defect complex of an oxygen vacancy and an added hydrogen atom near the a-La$_{2}$O$_{3}$/a-SiO$_{2}$ heterointerface (within non-crystalline La$_{2}$O$_{3}$, 3.1 Å from interface no. 1) was studied in HSE06 hybrid DFT (remark: one site in one model; the passivant doesn't stay bonded at the defect; includes a wider rearrangement of the stack; this method missed its lab check), where its thermodynamic charge-state transition energy (+3/+1) measured from the valence band top of amorphous La$_{2}$O$_{3}$ equals 3.06 eV.